Calculated properties

In2AlBSb4 [No. 8] | PET-OMAD-S (machine-learned potential) | K0: 51 GPa
Cs2MgBr2Cl2 [No. 139] | revPBE0 | K0: 13 GPa
Mn9SiGe2 [No. 164] | DFT-r2SCAN | K0: 113 GPa
Mn2Fe2PdNi5 [Pmmm] | DFT-PBEsol | K0: 157 GPa